crystal & system & functional & remark & quadrupole coupling C_Q of ¹⁷O [MHz] & field-gradient asymmetry η \\
\hline
amorphous indium gallium oxide with an atomic In:Ga ratio of 1:5 & O atom (bonded to 3 Ga; 3.38 Å from the defect) at interstitial H (charge -1; as a hydroxyl; nearest metals Ga at 2.3 Å, Ga at 2.5 Å, Ga at 2.6 Å, Ga at 2.7 Å and Ga at 2.7 Å) & r²SCAN & such values missed their lab check; a learned potential made the glass; metals trap two of the electrons, and in HSE06 such forms are almost never as stable as charge +1; includes a lasting rearrangement of the glass & 5.96 & 0.09 \\